DFT results

1. ordered Cd$_{0.25}$Mg$_{0.25}$Zn$_{0.5}$Te (space group I$\bar{4}$, no. 82): PET-OMat-S (machine-learned potential) single-crystal elastic constant C44 23.23 GPa, Poisson's ratio (Voigt–Reuss–Hill average) 0.304, v$_{L}$ (polycrystal) 3.483 km/s, S-wave velocity of the polycrystalline material 1.850 km/s, θ$_{D}$ from elastic constants 193.1 K